LiCu3Al4O8 [C2] by r²SCAN (remark: doubtful: it includes the strain energy of another functional's geometry) → formation energy per atom -2.4 eV per atom
TiSi2O6 [C2], uniaxial strain ε = +1.6% along [010] by GGA-PBEsol → a-axis lattice constant 9.390 Å, lattice parameter b 5.045 Å, c 5.700 Å, ρ 2.461 g/cc, average nearest-neighbour interatomic distance 1.647 Å, shortest Ti–neighbor distance in the first coordination shell 1.803 Å
GeSiO4 [Imm2] by GGA-PBEsol (remark: doubtful) → hole effective mass m_h* harmonically averaged over directions 2.100 mₑ
InVO4 [P-421m] by GGA-PBEsol → ρ 5.630 g/cc, average nearest-neighbour interatomic distance 1.867 Å, a-axis lattice constant 4.818 Å, c 5.838 Å, mean distance between the indium site and the 4 closest atoms 2.042 Å [lab value: InVO4 (phase not stated): density = 4.61 g/cm³ (crystalline phase)]
ScLiSTe [Pmm2], under biaxial strain of -1% in the (001) plane by r²SCAN0 (remark: doubtful: the step to a band edge, which was taken from another method's bands, may not hold here) → calculated minimum vertical band gap 1.740 eV
InPd [Pm-3m], under biaxial strain of +1% in the (001) plane by GGA-PBE → lowest zone-center optical phonon frequency (negative if imaginary) 127.0 1/cm
L12 PtCu3 by GGA-PBE (remark: doubtful) → average electron speed at the Fermi level 5.985 10⁵ m/s
NiVHf2Si4 [Pm] by GGA-PBEsol → formation energy per atom -0.5 eV per atom